Simulation summary

r²SCAN+rVV10 predicts that a surface Cu atom (bonded to 2 H and 8 Cu; 0.1 Å above the adsorbate-free surface's top heavy atom) beside the adsorbed product of the step H2 → H* + H* (H2 dissociates at a bond to H) on clean Cu(100) surface (coverage 0.99 per nm²) (remark: the product may have lower forms) has a Cu-H bond distance of 1.83 Å, a length of the shortest copper–copper bond of 2.50 Å and a maximum Cu–Cu bond length of 2.56 Å.